crystal & case & theory & net Bader charge of the adsorbate [e] & ΔΦ_ads [eV] \\
\hline
SiMe3(OEt) adsorbed on Ru(0001), with a quarter layer of O in hcp hollows (2×2) & coverage 0.99 per nm², intact & r2SCAN+rVV10 & 0.06 & -1.22 \\